DFT results

Crystal, Space group, Case, Method, Remark, Result
tetragonal Ca₄GeS₅, "I4, No. 79", -, PBEsol, without LO-TO splitting, top zone-centre optical mode 259 cm^-1
tetragonal CuNi₅Te₈, "I4̄m2, No. 119", "substitutional Zn on the Ni site (4-fold site), 1 of 10 replaced", r2SCAN+SOC, -, density of states N(E) averaged over approximately EF ± 0.4 eV 0.608 states/eV per atom